Q: What does r2SCAN meta-GGA give for Zr$_{2}$Se (space group No. 58) (temp. 600 K)?
A: The median v$_{g}$ of heat-carrying phonons along the κ$_{max}$ direction is 1.8 km s⁻¹ and the median τ of heat-carrying phonons along the κ$_{max}$ direction is 5.5 ps.

Task: estimate the r2SCAN meta-GGA result for aluminum sulfide (Al$_{2}$S$_{3}$) (space group No. 9) (temp. 600 K).
Answer: median mean free path of heat carriers 40 nm, median heat-carrier speed 3.1 km s⁻¹ and median τ of heat-carrying phonons 12 ps